Relaxed structures from a DFT study of these cases, among others:
- tricarbonyl(trimethylenemethane)ruthenium adsorbed on a full inhibitor layer of butylphosphonic acid (bound by BuPO3H2 → PC4H10O3* + H*; 2.8 per nm²) on wurtzite CoO(0001) with 5.7 bridging OH per nm² (a model of cobalt's native oxide)
- the reaction O-H* + Ru(tmm)(CO)3 → O-Ru(CO)3(tmm·H)* (Ru(tmm)(CO)3 = tricarbonyl(trimethylenemethane)ruthenium) at a full inhibitor layer of butylphosphonic acid (bound by BuPO3H2 → PC4H10O3* + H*; 2.8 per nm²) on wurtzite CoO(0001) with 5.7 bridging OH per nm² (a model of cobalt's native oxide)
- the reaction [C4H10O3P]* + Ru(tmm)(CO)3 → [C4H10O3P]Ru(tmm)(CO)2* + CO (Ru(tmm)(CO)3 = tricarbonyl(trimethylenemethane)ruthenium) at a full inhibitor layer of butylphosphonic acid (bound by BuPO3H2 → PC4H10O3* + H*; 2.8 per nm²) on wurtzite CoO(0001) with 5.7 bridging OH per nm² (a model of cobalt's native oxide)
- the reaction Ru(tmm)(CO)3 → Ru(tmm)(CO)2* + CO (Ru(tmm)(CO)3 = tricarbonyl(trimethylenemethane)ruthenium) at a full inhibitor layer of butylphosphonic acid (bound by BuPO3H2 → PC4H10O3* + H*; 2.8 per nm²) on wurtzite CoO(0001) with 5.7 bridging OH per nm² (a model of cobalt's native oxide)
- the reaction Ru(tmm)(CO)3 → C7H5O3Ru* + H* (by C-H scission, and then H2O leaves to the gas; Ru(tmm)(CO)3 = tricarbonyl(trimethylenemethane)ruthenium) at a full inhibitor layer of butylphosphonic acid (bound by BuPO3H2 → PC4H10O3* + H*; 2.8 per nm²) on wurtzite CoO(0001) with 5.7 bridging OH per nm² (a model of cobalt's native oxide)
- tricarbonyl(trimethylenemethane)ruthenium adsorbed on a full inhibitor layer of butylphosphonic acid (bound by BuPO3H2 → PC4H10O3* + H*; 2.8 per nm²), less one molecule per cell, on wurtzite CoO(0001) with 5.7 bridging OH per nm² (a model of cobalt's native oxide)
- the reaction O-H* + Ru(tmm)(CO)3 → O-Ru(CO)3(tmm·H)* (Ru(tmm)(CO)3 = tricarbonyl(trimethylenemethane)ruthenium) at a full inhibitor layer of butylphosphonic acid (bound by BuPO3H2 → PC4H10O3* + H*; 2.8 per nm²), less one molecule per cell, on wurtzite CoO(0001) with 5.7 bridging OH per nm² (a model of cobalt's native oxide)
- the reaction Ru(tmm)(CO)3 → Ru(tmm)(CO)2* + CO (Ru(tmm)(CO)3 = tricarbonyl(trimethylenemethane)ruthenium) at a full inhibitor layer of butylphosphonic acid (bound by BuPO3H2 → PC4H10O3* + H*; 2.8 per nm²), less one molecule per cell, on wurtzite CoO(0001) with 5.7 bridging OH per nm² (a model of cobalt's native oxide)

They can include metastable forms and reference structures, such as a clean host or a free molecule. Learned potentials proposed many of the starting structures, and made any amorphous part.

A slab (C23Co48H66O71P4Ru), relaxed in r2SCAN+rVV10 with the first 40 atoms held:
213
Lattice="12.7368 0 0 -6.3684 11.0304 0 0 0 30" pbc="T T F"
H 1.754 0.906 6
H 8.122 0.905 6.001
H 0.161 3.662 6
H 6.529 3.664 6.001
H -1.429 6.42 6.001
H 4.937 6.42 6
H -3.023 9.176 6.001
H 3.343 9.177 6.001
O 1.616 0.841 6.953
O 7.983 0.842 6.953
O 4.662 0.851 7.036
O 11.029 0.853 7.035
O 0.023 3.599 6.952
O 3.07 3.609 7.035
O 6.391 3.6 6.953
O 9.437 3.61 7.036
O -1.568 6.356 6.953
O 1.477 6.366 7.035
O 4.799 6.357 6.953
O 7.845 6.368 7.035
O -3.161 9.113 6.953
O -0.115 9.124 7.035
O 3.206 9.114 6.953
O 6.253 9.125 7.036
Co -0.131 1.685 7.573
Co 6.237 1.686 7.574
Co -1.722 4.443 7.574
Co 4.645 4.444 7.575
Co -3.314 7.199 7.574
Co 3.053 7.201 7.575
Co -4.906 9.958 7.574
Co 1.461 9.959 7.574
Co 3.227 1.888 7.74
Co 9.595 1.89 7.74
Co 1.635 4.645 7.739
Co 8.002 4.647 7.74
Co 0.044 7.403 7.741
Co 6.411 7.405 7.74
Co -1.549 10.16 7.74
Co 4.818 10.162 7.739
O -0.038 1.832 9.524
O 6.34 1.83 9.529
O -1.651 4.603 9.531
O 4.71 4.602 9.548
O 3.148 7.35 9.541
O -3.25 7.387 9.513
O -4.777 10.109 9.536
O 1.518 10.098 9.569
O 3.136 1.83 9.68
O 9.458 1.871 9.671
O 1.533 4.556 9.66
O 7.915 4.563 9.681
O -0.03 7.338 9.68
O 6.276 7.328 9.664
O -1.597 10.024 9.691
O 4.714 10.103 9.674
Co 1.517 0.899 10.237
Co 4.759 0.877 10.201
Co 11.08 0.962 10.229
Co -0.089 3.658 10.236
Co 6.28 3.658 10.226
Co -1.688 6.442 10.183
Co 7.919 6.442 10.224
Co 3.097 9.169 10.239
Co 6.355 9.194 10.226
Co 7.894 0.898 10.287
Co 3.138 3.691 10.318
Co 1.575 6.406 10.271
Co 4.688 6.411 10.301
Co -3.239 9.167 10.303
Co 9.532 3.703 10.366
Co -0.006 9.15 10.409
O 4.702 0.806 12.136
O -1.717 6.531 12.111
O 7.898 6.467 12.14
O 1.52 0.873 12.207
O 7.961 0.896 12.243
O 10.996 0.999 12.153
O -0.067 3.635 12.165
O 6.258 3.617 12.18
O 1.569 6.36 12.194
O 3.182 9.149 12.213
O 6.354 9.197 12.161
O 3.051 3.68 12.269
O 9.555 3.779 12.32
O 4.751 6.4 12.28
O -3.19 9.136 12.277
O 0.01 9.09 12.424
Co 6.296 1.776 12.727
Co 4.753 10.171 12.695
Co -0.075 1.82 12.772
Co 3.137 1.803 12.753
Co -1.579 4.703 12.829
Co -4.795 10.074 12.841
Co 4.675 4.548 12.853
Co 7.824 4.631 12.87
Co -0.05 7.195 12.93
Co 3.132 7.306 12.853
Co 6.357 7.367 12.92
Co -1.603 10.05 12.94
Co 1.632 10.098 12.885
Co -3.269 7.297 12.951
Co 9.507 1.937 13.076
Co 1.448 4.586 13.079
O -0.272 5.568 14.082
O 8.097 2.997 14.333
O 7.203 5.584 14.563
O 2.371 7.375 14.649
O 5.275 10.47 14.583
O 6.062 1.362 14.678
O 3.512 1.701 14.702
O -0.344 1.856 14.738
H 7.386 2.528 14.808
O 6.162 8.105 14.766
H 5.824 9.04 14.826
O 9.95 1.231 14.944
O 1.654 3.607 14.877
O 4.931 4.428 14.855
H 5.895 4.684 14.903
O -3.559 7.127 14.91
O -4.51 9.956 14.85
O 1.711 10.515 14.913
H 7.279 0.043 15.038
H 8.841 0.155 15.008
H 2.434 3.017 14.986
H 8.619 3.582 15.015
H -0.37 5.488 15.038
H -3.552 10.092 15.038
O -1.831 10.438 14.954
H 0.871 3.034 15.058
H -4.717 9.049 15.138
P 11.397 0.805 15.258
P 4.704 0.925 15.268
H 4.554 5.217 15.332
H 5.531 7.539 15.312
P 8.378 5.928 15.527
O 9.232 4.705 15.76
O 4.441 6.721 16.02
P 3.027 7.251 16.023
H -2.869 7.982 16.222
H 2.448 9.31 16.155
H 1.654 5.41 16.316
H -1.99 9.207 16.497
O 3.028 8.71 16.669
H 7.021 7.386 16.816
O -0.83 5.119 16.943
C 11.611 0.617 17.019
C 4.797 1.215 17.047
C 2.035 6.154 17.021
O -2.581 8.585 16.954
H 6.586 2.419 17.07
C 7.683 6.553 17.061
H -0.089 0.294 17.16
H 6.902 0.705 17.216
H 4.146 2.069 17.261
H 6.192 4.999 17.341
H 4.602 10.819 17.342
H -0.786 2.706 17.434
H 1.172 6.715 17.381
C 6.219 1.5 17.54
H 4.355 0.358 17.565
H 10.292 2.21 17.641
C -1.081 6.058 17.571
H 8.509 6.974 17.639
C 11.326 1.892 17.811
H 3.652 4.955 17.797
C 6.947 5.535 17.928
H 1.491 3.687 17.976
H -0.073 9.906 18.051
C 2.735 5.426 18.169
H 7.661 4.789 18.29
H 1.169 8.583 18.312
C 0.192 8.981 18.551
C -4.476 10.339 18.566
H 5.45 6.846 18.719
Ru -1.536 7.518 18.653
C 1.813 4.369 18.773
H 3.053 6.135 18.942
H 8.188 2.722 19.026
O -5.112 9.506 18.978
C 6.313 1.641 19.053
H 0.901 4.858 19.127
C 6.273 6.234 19.106
H 8.365 0.979 19.243
C 11.58 1.707 19.303
H 5.695 2.486 19.374
H 5.898 0.751 19.535
H -0.109 1.419 19.45
C 7.75 1.845 19.507
H 3.304 3.002 19.571
C -2.831 6.516 19.556
H 6.984 6.927 19.56
H -1.966 10.163 19.645
H 10.979 0.868 19.673
H 5.052 4.563 19.746
H -0.88 3.811 19.753
C -0.352 8.731 19.846
C 2.436 3.575 19.911
H 10.218 3.237 20.017
C -1.467 2.962 20.107
H 0.799 6.899 20.055
C -1.653 9.235 20.11
C 5.77 5.269 20.165
H 1.719 2.868 20.332
O 9.252 5.877 20.261
C -0.145 7.374 20.298
H 7.817 1.987 20.586
H 6.599 4.696 20.588
H 2.771 4.231 20.718
H 5.274 5.795 20.984
H -2.14 8.981 21.043
H -1.25 2.823 21.168
H -0.582 7.069 21.242

A slab (C22Co48H66O70P4Ru), relaxed in r2SCAN+rVV10 with the first 40 atoms held:
211
Lattice="12.7368 0 0 -6.3684 11.0304 0 0 0 30" pbc="T T F"
H 1.754 0.906 6
H 8.122 0.905 6.001
H 0.161 3.662 6
H 6.529 3.664 6.001
H -1.429 6.42 6.001
H 4.937 6.42 6
H -3.023 9.176 6.001
H 3.343 9.177 6.001
O 1.616 0.841 6.953
O 7.983 0.842 6.953
O 4.662 0.851 7.036
O 11.029 0.853 7.035
O 0.023 3.599 6.952
O 3.07 3.609 7.035
O 6.391 3.6 6.953
O 9.437 3.61 7.036
O -1.568 6.356 6.953
O 1.477 6.366 7.035
O 4.799 6.357 6.953
O 7.845 6.368 7.035
O -3.161 9.113 6.953
O -0.115 9.124 7.035
O 3.206 9.114 6.953
O 6.253 9.125 7.036
Co -0.131 1.685 7.573
Co 6.237 1.686 7.574
Co -1.722 4.443 7.574
Co 4.645 4.444 7.575
Co -3.314 7.199 7.574
Co 3.053 7.201 7.575
Co -4.906 9.958 7.574
Co 1.461 9.959 7.574
Co 3.227 1.888 7.74
Co 9.595 1.89 7.74
Co 1.635 4.645 7.739
Co 8.002 4.647 7.74
Co 0.044 7.403 7.741
Co 6.411 7.405 7.74
Co -1.549 10.16 7.74
Co 4.818 10.162 7.739
O -0.038 1.832 9.523
O 6.341 1.83 9.53
O -1.651 4.602 9.532
O 4.711 4.602 9.548
O -3.25 7.384 9.513
O 3.147 7.35 9.541
O -4.776 10.107 9.535
O 1.517 10.1 9.569
O 3.138 1.829 9.68
O 9.46 1.871 9.672
O 1.532 4.555 9.66
O 7.915 4.561 9.681
O -0.029 7.339 9.681
O 6.276 7.326 9.664
O -1.596 10.022 9.691
O 4.714 10.105 9.674
Co 1.517 0.898 10.233
Co 4.761 0.876 10.199
Co 11.081 0.963 10.232
Co -0.089 3.657 10.238
Co 6.28 3.658 10.228
Co -1.686 6.442 10.183
Co 7.919 6.44 10.224
Co 3.096 9.171 10.239
Co 6.355 9.194 10.223
Co 7.896 0.899 10.289
Co 3.138 3.691 10.315
Co 1.575 6.405 10.271
Co 4.687 6.411 10.3
Co -3.237 9.164 10.302
Co 9.533 3.703 10.368
Co -0.004 9.15 10.412
O 4.706 0.804 12.133
O -1.712 6.533 12.112
O 7.896 6.462 12.141
O 1.521 0.87 12.202
O 7.966 0.9 12.246
O 11.001 1.002 12.156
O -0.067 3.631 12.168
O 6.255 3.617 12.183
O 1.568 6.358 12.195
O 3.181 9.152 12.212
O 6.353 9.196 12.157
O 3.05 3.679 12.266
O 9.556 3.781 12.322
O 4.746 6.4 12.28
O -3.187 9.131 12.275
O 0.015 9.091 12.426
Co 3.138 1.801 12.743
Co 6.298 1.776 12.727
Co 4.753 10.172 12.692
Co -0.069 1.817 12.779
Co -1.577 4.704 12.825
Co -4.794 10.07 12.833
Co 4.672 4.549 12.854
Co 7.823 4.627 12.875
Co -0.046 7.196 12.936
Co 3.128 7.309 12.852
Co 6.355 7.365 12.916
Co -1.601 10.047 12.937
Co 1.635 10.103 12.892
Co -3.269 7.291 12.951
Co 9.514 1.939 13.082
Co 1.448 4.584 13.078
O -0.274 5.566 14.084
O 8.101 2.995 14.337
O 7.191 5.578 14.565
O 2.348 7.409 14.641
O 5.268 10.463 14.582
O 6.058 1.368 14.681
O 3.509 1.703 14.692
O -0.316 1.837 14.749
H 7.383 2.53 14.805
O 6.157 8.104 14.759
H 5.818 9.04 14.817
O -4.514 9.96 14.84
O 1.66 3.617 14.881
O 4.912 4.436 14.858
H 5.877 4.691 14.909
O -3.562 7.108 14.906
O -1.832 10.44 14.948
O 1.718 10.539 14.916
H 7.285 0.068 15.039
H 8.85 0.177 15.012
O 9.969 1.243 14.953
H 2.441 3.026 14.982
H 8.614 3.583 15.027
H -0.372 5.485 15.04
H -3.556 10.083 15.035
H 0.88 3.039 15.063
H -4.744 9.065 15.144
P 11.412 0.796 15.265
P 4.698 0.927 15.261
H 4.532 5.228 15.327
H 5.52 7.543 15.303
P 8.362 5.924 15.534
O 9.203 4.697 15.79
O 4.417 6.738 16.005
P 3.006 7.279 16.014
H 2.442 9.341 16.15
H -2.892 7.979 16.211
H 1.65 5.427 16.324
H -1.994 9.189 16.487
O 3.016 8.735 16.664
H 7.017 7.415 16.797
O -0.837 5.111 16.947
O -2.606 8.586 16.94
C 11.615 0.592 17.028
C 4.776 1.222 17.042
C 2.013 6.19 17.018
H 6.555 2.438 17.064
C 7.665 6.577 17.056
H -0.101 0.224 17.185
H 6.882 0.729 17.232
H 4.117 2.071 17.249
H 4.568 10.821 17.338
H 6.149 5.052 17.359
H 1.14 6.749 17.356
C 6.193 1.522 17.543
H -0.708 2.665 17.464
H 4.345 0.358 17.559
H 10.346 2.234 17.625
C -1.095 6.052 17.569
H 8.495 6.994 17.631
C 11.362 1.875 17.82
H 3.633 5.025 17.836
C 6.915 5.584 17.936
H 1.477 3.748 18.028
H -0.146 9.923 18.013
C 2.709 5.497 18.189
H 7.616 4.832 18.311
H 1.118 8.629 18.311
C 0.13 9.012 18.532
Ru -1.569 7.516 18.639
H 5.426 6.914 18.711
C 1.792 4.447 18.812
H 3.014 6.228 18.947
H 8.159 2.757 19.013
C 6.278 1.683 19.054
C 6.253 6.313 19.104
H 0.876 4.936 19.153
H 8.327 1.018 19.265
C 11.566 1.675 19.317
H 5.661 2.534 19.36
H 5.859 0.8 19.545
H -0.139 1.348 19.496
C 7.714 1.891 19.51
C -2.85 6.498 19.542
H 6.971 7.018 19.533
H 3.292 3.11 19.641
H -2.084 10.152 19.58
H 10.925 0.857 19.665
H -0.84 3.767 19.784
H 5.043 4.655 19.795
C -0.424 8.773 19.825
H 10.233 3.245 19.994
C 2.418 3.68 19.967
C -1.465 2.936 20.117
H 0.768 6.972 20.074
C -1.74 9.247 20.068
C 5.762 5.374 20.192
O 9.238 5.853 20.246
C -0.19 7.427 20.3
H 1.705 2.975 20.399
H 7.778 2.055 20.586
H 6.596 4.814 20.622
H 2.744 4.355 20.762
H 5.27 5.917 21.001
H -2.228 8.995 21.001
H -1.286 2.788 21.183
H -0.629 7.128 21.245

A slab (C23Co48H66O71P4Ru), relaxed in r2SCAN+rVV10 with the first 40 atoms held:
213
Lattice="12.7368 0 0 -6.3684 11.0304 0 0 0 30" pbc="T T F"
H 1.754 0.906 6
H 8.122 0.905 6.001
H 0.161 3.662 6
H 6.529 3.664 6.001
H -1.429 6.42 6.001
H 4.937 6.42 6
H -3.023 9.176 6.001
H 3.343 9.177 6.001
O 1.616 0.841 6.953
O 7.983 0.842 6.953
O 4.662 0.851 7.036
O 11.029 0.853 7.035
O 0.023 3.599 6.952
O 3.07 3.609 7.035
O 6.391 3.6 6.953
O 9.437 3.61 7.036
O -1.568 6.356 6.953
O 1.477 6.366 7.035
O 4.799 6.357 6.953
O 7.845 6.368 7.035
O -3.161 9.113 6.953
O -0.115 9.124 7.035
O 3.206 9.114 6.953
O 6.253 9.125 7.036
Co -0.131 1.685 7.573
Co 6.237 1.686 7.574
Co -1.722 4.443 7.574
Co 4.645 4.444 7.575
Co -3.314 7.199 7.574
Co 3.053 7.201 7.575
Co -4.906 9.958 7.574
Co 1.461 9.959 7.574
Co 3.227 1.888 7.74
Co 9.595 1.89 7.74
Co 1.635 4.645 7.739
Co 8.002 4.647 7.74
Co 0.044 7.403 7.741
Co 6.411 7.405 7.74
Co -1.549 10.16 7.74
Co 4.818 10.162 7.739
O -0.007 1.838 9.53
O 6.347 1.848 9.518
O -1.613 4.631 9.526
O 4.711 4.598 9.543
O 3.117 7.333 9.534
O -3.214 7.377 9.545
O 1.519 10.074 9.544
O -4.788 10.106 9.55
O 3.146 1.83 9.678
O 9.489 1.847 9.664
O 1.536 4.547 9.668
O 7.901 4.592 9.675
O -0.051 7.326 9.678
O 6.271 7.346 9.67
O -1.63 10.022 9.694
O 4.714 10.087 9.669
Co 4.768 0.879 10.182
Co 7.894 0.874 10.201
Co 11.127 0.938 10.199
Co 6.277 3.666 10.223
Co 7.923 6.473 10.22
Co 3.096 9.149 10.226
Co 1.54 0.897 10.267
Co -0.088 3.665 10.28
Co 3.141 3.685 10.327
Co 9.558 3.721 10.25
Co -1.658 6.433 10.313
Co 1.541 6.399 10.302
Co 4.669 6.411 10.262
Co -3.26 9.166 10.343
Co 6.35 9.208 10.26
Co -0.021 9.137 10.387
O 4.808 0.847 12.113
O 11.056 0.946 12.14
O 7.982 0.824 12.155
O 1.634 0.886 12.235
O -0.093 3.598 12.201
O 6.308 3.631 12.186
O 9.536 3.745 12.192
O 1.522 6.334 12.211
O -1.67 6.448 12.243
O 4.713 6.396 12.236
O 7.847 6.501 12.163
O 3.19 9.11 12.184
O 6.323 9.231 12.206
O 3.131 3.675 12.282
O 0.009 9.098 12.351
O -3.262 9.188 12.351
Co -0.024 1.791 12.743
Co 6.405 1.789 12.722
Co 9.502 1.9 12.744
Co 7.897 4.642 12.7
Co 3.255 1.799 12.806
Co 3.084 7.265 12.817
Co 6.276 7.395 12.838
Co 1.622 10.03 12.848
Co 4.709 10.147 12.775
Co 4.733 4.569 12.885
Co -3.258 7.315 12.895
Co -1.602 10.075 12.876
Co -4.852 10.128 12.994
Co 1.507 4.52 13.071
Co -1.621 4.622 13.07
Co -0.023 7.251 13.178
O -0.025 5.415 14.078
O 2.32 7.574 14.591
O 6.46 1.506 14.693
O -0.134 1.561 14.714
O 3.915 1.806 14.694
O 7.811 4.84 14.673
O 4.685 10.562 14.727
O 9.2 2.154 14.759
O 5.148 4.687 14.848
O -3.357 6.865 14.838
O 6.288 7.668 14.817
O -1.434 10.525 14.827
O 1.98 10.492 14.84
H 8.256 2.332 14.921
O 1.794 3.408 14.858
O -5.546 10.242 14.886
H 2.928 10.766 14.922
H 7.784 0.256 14.975
H 1.078 2.741 14.992
H 2.639 2.926 15.002
H 9.674 3.017 14.972
O -2.46 4.505 14.999
H 6.127 4.756 14.963
H -0.138 5.351 15.029
O -0.857 7.912 14.999
H 6.605 8.572 15.036
P 5.094 0.975 15.218
H -1.747 7.521 15.152
H -0.956 8.871 15.176
P 12.374 0.137 15.251
P 9.085 5.432 15.317
H 4.748 5.441 15.361
H 5.471 7.469 15.357
P 2.794 7.301 16.014
H 1.682 5.244 16.127
O 4.217 6.808 16.131
H 2.233 9.339 16.254
C 1.695 6.117 16.787
H 0.693 6.56 16.775
O 2.619 8.655 16.838
C 12.258 0.27 17.037
H 7.312 0.816 17.045
C 5.173 1.142 16.998
H -1.05 2.354 17.063
H 7.125 4.107 17.119
C 8.816 5.452 17.106
H 6.685 5.8 17.068
H -3 9.368 17.05
H 10.335 1.246 17.163
H 5.134 2.22 17.198
H 0.541 0.411 17.409
H 4.277 0.686 17.422
H 5.526 10.342 17.417
C 11.36 1.411 17.516
H 9.53 4.747 17.545
C 7.386 5.093 17.522
H -3.645 6.452 17.457
H -0.025 10.453 17.524
C 6.423 0.512 17.609
O -2.483 9.072 17.808
O 6.738 8.227 17.867
H 1.265 3.703 18.107
H 3.127 5.296 18.161
C 2.103 5.679 18.19
H -1.03 7.092 18.38
C 7.629 8.577 18.487
C 1.183 4.594 18.742
H 0.141 4.926 18.664
H -0.226 8.606 18.794
H 2.116 6.54 18.867
C 11.371 1.54 19.035
H 5.309 3.98 18.956
C 7.178 5.084 19.032
H 5.121 5.73 19.024
H 8.713 0.308 19.09
C 6.635 0.91 19.064
H 6.807 1.991 19.114
H 9.488 2.605 19.169
H -1.827 3.651 19.159
C -0.667 7.701 19.204
C 2.547 0.003 19.331
O 2.423 1.139 19.278
H -0.332 1.675 19.373
C 5.714 4.894 19.4
H 11.022 0.602 19.482
C 10.517 2.7 19.527
H 7.796 4.299 19.484
H 7.535 6.027 19.457
Ru -3.617 9.153 19.538
H 5.716 0.727 19.632
H -2.861 6.25 19.64
C 7.81 0.169 19.689
H 0.109 7.145 19.74
H 1.257 10.124 19.732
C 1.506 4.238 20.186
C -1.746 7.989 20.195
H 2.539 3.893 20.28
C -2.845 7.115 20.29
H 5.569 4.83 20.48
H 10.488 2.751 20.617
H 0.856 3.447 20.565
H 8.023 0.519 20.702
H -0.975 9.929 20.668
H 1.389 5.108 20.838
C -1.767 9.223 20.88
C -4.646 9.192 21.118
H -3.382 6.999 21.224
H -2.198 9.293 21.871
O -5.297 9.233 22.06

A slab (C16Co48H60O68P4), relaxed in r2SCAN+rVV10 with the first 40 atoms held:
196
Lattice="12.7368 0 0 -6.3684 11.0304 0 0 0 30" pbc="T T F"
H 1.754 0.906 6
H 8.122 0.905 6.001
H 0.161 3.662 6
H 6.529 3.664 6.001
H -1.429 6.42 6.001
H 4.937 6.42 6
H -3.023 9.176 6.001
H 3.343 9.177 6.001
O 1.616 0.841 6.953
O 7.983 0.842 6.953
O 4.662 0.851 7.036
O 11.029 0.853 7.035
O 0.023 3.599 6.952
O 3.07 3.609 7.035
O 6.391 3.6 6.953
O 9.437 3.61 7.036
O -1.568 6.356 6.953
O 1.477 6.366 7.035
O 4.799 6.357 6.953
O 7.845 6.368 7.035
O -3.161 9.113 6.953
O -0.115 9.124 7.035
O 3.206 9.114 6.953
O 6.253 9.125 7.036
Co -0.131 1.685 7.573
Co 6.237 1.686 7.574
Co -1.722 4.443 7.574
Co 4.645 4.444 7.575
Co -3.314 7.199 7.574
Co 3.053 7.201 7.575
Co -4.906 9.958 7.574
Co 1.461 9.959 7.574
Co 3.227 1.888 7.74
Co 9.595 1.89 7.74
Co 1.635 4.645 7.739
Co 8.002 4.647 7.74
Co 0.044 7.403 7.741
Co 6.411 7.405 7.74
Co -1.549 10.16 7.74
Co 4.818 10.162 7.739
O -0.044 1.823 9.531
O 6.338 1.852 9.525
O -1.66 4.586 9.537
O -3.194 7.345 9.53
O 3.156 7.359 9.528
O -4.789 10.144 9.535
O 1.544 10.107 9.54
O 4.711 4.576 9.558
O 3.1 1.866 9.683
O 9.49 1.851 9.673
O 7.932 4.547 9.68
O 1.522 4.572 9.682
O -0.059 7.318 9.669
O 6.309 7.328 9.677
O -1.628 10.076 9.673
O 4.719 10.094 9.666
Co 4.735 0.934 10.182
Co 7.896 0.907 10.246
Co 7.955 6.416 10.221
Co -3.251 9.162 10.235
Co 3.108 9.172 10.245
Co 6.358 9.211 10.213
Co 1.506 0.923 10.288
Co 11.098 0.935 10.265
Co -0.112 3.648 10.253
Co 6.3 3.668 10.257
Co -1.65 6.383 10.293
Co 1.57 6.445 10.261
Co 4.689 6.402 10.25
Co -0.016 9.162 10.297
Co 3.125 3.704 10.356
Co 9.544 3.681 10.392
O 4.659 0.908 12.112
O 7.913 0.885 12.196
O 11.008 0.89 12.191
O -0.097 3.562 12.182
O 6.335 3.643 12.215
O -1.591 6.342 12.232
O 4.73 6.383 12.225
O 7.918 6.425 12.158
O 1.607 6.475 12.188
O -3.24 9.128 12.201
O -0.061 9.111 12.243
O 3.166 9.144 12.203
O 6.358 9.236 12.163
O 1.535 0.925 12.27
O 3.077 3.733 12.349
O 9.552 3.688 12.33
Co 6.288 1.786 12.747
Co 6.326 7.379 12.695
Co 1.426 4.637 12.813
Co -3.172 7.28 12.785
Co -4.792 10.11 12.836
Co -1.644 10.1 12.759
Co 1.545 10.073 12.752
Co 4.738 10.082 12.824
Co -0.113 1.777 12.861
Co 3.135 1.867 12.883
Co 4.758 4.564 12.905
Co 3.175 7.322 12.915
Co 9.476 1.834 13.021
Co 7.902 4.619 12.96
Co -0.019 7.26 13.039
Co -1.607 4.554 13.179
O 0.111 5.351 14.096
O 8.072 2.947 14.391
O 6.144 1.327 14.686
O 6.373 7.669 14.697
O -1.793 10.381 14.736
O -0.553 1.625 14.789
O 3.632 1.707 14.79
O 5.242 4.475 14.83
O -2.99 7.178 14.782
O 2.85 7.649 14.819
O -4.555 9.857 14.848
O 1.631 9.994 14.775
O 5.098 10.206 14.79
O 9.731 1.005 14.872
H 7.408 2.382 14.854
O 7.832 5.547 14.853
O -0.468 7.945 14.935
H 6.877 8.474 14.926
H 2.141 9.156 14.931
H 8.769 3.235 15.006
H 6.173 4.697 15.01
H 6.936 6.892 14.962
H -0.535 8.916 15.008
H -3.597 9.696 14.968
H 2.226 10.753 15.001
O -2.55 4.673 15.051
H 0.153 5.361 15.055
H -1.404 7.637 15.051
P 4.806 0.806 15.222
P 11.149 0.6 15.301
P 9.259 5.839 15.383
H -4.735 10.678 15.427
H 4.681 5.053 15.468
H 0.788 1.392 15.827
H 2.328 1.418 15.837
H 4.681 8.915 15.983
P 3.31 7.251 16.236
O 1.561 0.979 16.271
O 3.89 5.883 16.378
O 4.29 8.403 16.729
H -2.178 9.187 16.886
H 0.112 10.376 16.927
C 4.878 0.797 17.02
H 1.109 6.78 16.957
C 11.248 0.582 17.091
H -1.002 2.686 17.186
C 9.102 6.096 17.157
H 5.346 1.745 17.298
H 8.638 7.082 17.277
C 1.905 7.425 17.343
H 1.535 8.453 17.262
H 12.218 0.149 17.355
H 3.857 0.831 17.408
H 7.302 4.927 17.352
H 4.115 10.922 17.46
H 10.068 2.319 17.57
H -2.631 6.164 17.59
C -0.726 10.62 17.59
C 11.096 1.969 17.713
H 8.766 4.061 17.793
C -1.609 9.387 17.799
C 8.264 5.033 17.865
H -0.965 8.515 17.949
H -0.284 10.902 18.552
H 2.578 6.035 18.836
C 2.236 7.073 18.792
H -3.262 10.349 18.849
C -2.56 9.522 18.982
H 3.074 7.689 19.138
H -3.152 8.614 19.117
C 11.448 1.978 19.196
H -0.255 1.636 19.312
H -0.839 4.095 19.302
C 8.004 5.368 19.329
H 7.471 6.322 19.385
H 0.196 6.682 19.351
H 6.234 4.138 19.534
H 10.82 1.25 19.724
C 1.046 7.266 19.724
H 0.729 8.315 19.693
C -1.454 3.355 19.822
H 10.245 3.689 19.763
H 8.959 5.521 19.844
H -2.008 9.698 19.909
H 7.727 3.326 20.007
C 7.198 4.282 20.028
H -1.163 3.359 20.874
H 7.004 4.533 21.071
H 1.651 5.812 21.213
C 1.356 6.863 21.159
H 2.179 7.457 21.563
H 0.492 7.002 21.811
